| Formula | Case | Method | Remark | E_slab+ads − E_slab − E_ads,free [eV] | Adsorption energy per half Cl2 molecule consumed, free Cl2 as reference [eV] |
|---|---|---|---|---|---|
| atomic Cl adsorbed on bare α-quartz SiO2(0001), closed by siloxane bridges | coverage 0.70 per nm² | HSE06-D3//r2SCAN+rVV10 | not checked against measurements | -0.19 | 1.13 |